DFT results

Compound, Symmetry, Case, Method, Remark, Result
non-crystalline In-Zn oxide of metal composition In:Zn = 1:5, -, "Zn atom (bonded to 4 O at 1.90 to 1.98 Å), pristine, quenched model 1", LAK on r2SCAN geometries, such values missed their lab check; a learned potential made the glass, quadrupole coupling C_Q of ⁶⁷Zn 17.3 MHz
WC, P-6m2, "free-standing 1.77 nm thick (10-10) film, [0001] transport at 300 K, 14 atomic planes, top and bottom surfaces differ, upper one terminated by C", PBEsol on rescaled r2SCAN geometries, not checked against measurements; functionals differ widely on its moments, ballistic conductance per width (Fermi level shifted by -0.2 eV) 11.9 G₀/nm; ballistic conductance per width (Fermi level shifted by -0.1 eV) 12.6 G₀/nm; ballistic conductance per width (Fermi level shifted by +0.1 eV) 12.0 G₀/nm; ballistic conductance per width (Fermi level shifted by +0.2 eV) 11.4 G₀/nm
"InGaZnO4 (amorphous, low density, 4.75 g/cm³)", -, "O atom (bonded to 1 In, 1 Ga and 1 Zn; 2.27 Å from the defect) at an O vacancy holding one H (charge -1; as H on metal; the missing O was bonded to 1 In, 1 Ga and 2 Zn; nearest metals Zn at 1.7 Å, Ga at 2.0 Å, Zn at 2.3 Å, In at 2.5 Å and Zn at 3.2 Å)", LAK on r2SCAN geometries, "such values missed their lab check; a learned potential made the glass; it may ionize in a larger cell; metals trap two of the electrons, and in HSE06 such forms are almost never as stable as charge +1", quadrupole coupling C_Q of ¹⁷O 4.65 MHz
"In2O3(111) (bixbyite, Ia-3, fluorinated surface, 3.4 F/nm²)", -, "ligand transfer F* + HI → I* + HF, which hands I to a top In atom (originally bonded to 3 O and 3 F), 1.78 nm² surface cell", r2SCAN+rVV10, -, Bader charge of the reacting In atom at the transition state 1.92 e; Bader charge of the reacting F atom at the transition state -0.76 e; Bader charge of the reacting H atom at the transition state 0.30 e; Bader charge of the reacting I atom at the transition state -0.21 e
Si(111) covered by 1 ML H (one per top Si atom), -, "etch step (*Si)SiF3 + F2(g) → *SiF + SiF4(g) (F2 breaking the last Si-Si back bond; once the site has reacted with 2 HF), 1.15 nm² surface cell", r2SCAN+rVV10, not checked against measurements, reaction energy (from the separated reactants to the separated products) -8.12 eV
V_O near the m-HfO2(001)/a-SiO2 interface, -, "1.7 Å into the monoclinic HfO2 from interface 2, at a site bonded to 3 Hf, Fermi level at the VBM of monoclinic HfO2, against O2 molecules", HSE06, one site in one model; not converged with the cell's size; not checked against measurements, formation energy (charge +2) -1.58 eV
"In-Ga-Zn oxide (amorphous, 1:2:1 metal atomic ratio)", -, "In atom (bonded to 6 O at 2.07 to 2.52 Å), pristine, quenched model 2", r2SCAN, "such values missed their lab check, which had only other elements; a learned potential made the glass", quadrupole coupling C_Q of ¹¹⁵In -210 MHz; field-gradient asymmetry η 0.61
"In-Ga-Zn oxide (amorphous, 2:1:1 metal atomic ratio)", -, "O atom (bonded to 2 Ga and 2 Zn; 3.39 Å from the defect) at interstitial H (charge -1; as a hydroxyl; nearest metals Ga at 2.4 Å, Ga at 2.7 Å, In at 2.7 Å, Ga at 2.8 Å and Ga at 3.1 Å)", r2SCAN, "such values missed their lab check; a learned potential made the glass; the structure isn't a minimum in HSE06; it may ionize in a larger cell; metals trap two of the electrons, and in HSE06 such forms are almost never as stable as charge +1; the sign means little, as η is near 1", quadrupole coupling C_Q of ¹⁷O -2.35 MHz; field-gradient asymmetry η 1
TS1 of aqueous Si-N scission by NH2O⁻ (silicon nitride modeled as the cluster Si(NH2)3-NHSiH3), -, "3 further explicit waters, etchant at 1 mol/L, associative path; at this point: Si-O forms", ωB97M-V/SMD//B3LYP-D4, -, Si-N Wiberg bond order (bond to the leaving group) 0.72; intrinsic atomic orbital charge on the central Si 1.72 e; intrinsic atomic orbital charge on the leaving N -1.19 e; Si-O Wiberg bond order (forming bond) 0.12
AgPd5P, P4/mmm, -, r2SCAN, not checked against measurements, squared Drude plasma energy (along a) 25.5 eV²; squared Drude plasma energy (along c) 23.1 eV²
gas-phase reaction LaCl2(OEt) → LaCl2 + OEt, -, -, PBE0-D3(BJ), not checked against measurements, bond dissociation enthalpy at 298 K 469.1 kJ/mol; reaction entropy at 298 K and 1 bar 166 J/(mol K)
"In-Ga-Zn oxide (amorphous, 2:2:1 metal atomic ratio)", -, "O atom (neighbours Ga at 1.78 Å (which has 4 O), In at 2.06 Å (5 O); 2.62 Å from the defect) at interstitial H (charge -1; as H on metal; nearest metals In at 1.8 Å, In at 1.9 Å, Ga at 2.7 Å, Ga at 3.2 Å and In at 3.4 Å)", r2SCAN ΔSCF, "not checked against measurements; a learned potential made the glass; usually not the lowest form at this charge; without the cell's charged background, about 0.2 eV higher per unit of positive charge", core-level O 1s binding-energy shift (relative to its element's mean in the defect-free film) -0.80 eV
"In-Ga-Zn oxide (amorphous, 2:1:2 metal atomic ratio)", -, "In atom (bonded to 5 O; to 6 O without the defect; 2.66 Å from the defect) at an O vacancy (charge 0; the missing O was bonded to 1 In and 2 Ga; nearest metals Ga at 1.6 Å, Ga at 1.6 Å, In at 2.7 Å, Ga at 3.2 Å and Zn at 3.3 Å)", LAK on r2SCAN geometries, "such values missed their lab check, which had only other elements; a learned potential made the glass", quadrupole coupling C_Q of ¹¹⁵In 280 MHz
"GaN (wurtzite), La content 16.7% of cation sites", -, "(0001) film, ε_xx = ε_yy = +1%, single SQS cell (Ga40La8N48)", LDA, not checked against measurements, static permittivity perpendicular to c (at fixed strain) 13.32; static permittivity along c (at fixed strain) 15.06
gaseous Co(CO)2(NO)(CNMe), -, CNMe: methyl isocyanide, PBE0-D3(BJ), -, shortest Co-C distance (centre to ligand) 1.794 Å; longest Co-C distance (centre to ligand) 1.855 Å; Co-N distance (centre to ligand) 1.655 Å; intrinsic atomic orbital charge on the central Co 0.72 e; Bader charge on the central Co 0.72 e
SiH3SiH2 adsorbed on C49 TiSi2(021) with Si termination (a < c < b setting), -, -, r2SCAN+rVV10//rev-vdW-DF2, the same calculation in rev-vdW-DF2 missed its lab check, formation energy (against SiH4(g) and H2(g)) -1.09 eV